crystal	space group	method	HSE06 mean altermagnetic band splitting [eV]
NaMn2SbTe	P4/nmm	a test of r2SCAN+rVV10's magnetic order (no splitting calculated)	0.000
Ni2O3	R-3c	a test of r2SCAN+U's magnetic order (no splitting calculated)	0.000